Calculated properties

Compound; Case; Theory; Remark; Zr 3d5/2 binding energy shift relative to the substrate peak [eV]
bare monoclinic-phase ZrO₂ (1̄11) substrate; "surface Zr atom (bonded to 6 O, and to Co of the adsorbate; 1.1 Å below the adsorbate-free surface's top heavy atom) beside intact adsorbed CoCp(CO)2, coverage 0.75 per nm²"; HSE06 ΔSCF on r²SCAN+rVV10 geometries; "its lab check passed, but had no case like this; less sure, as electrons probably drifted into a level that the hole pulls down; less sure for a transition metal in a compound"; -0.05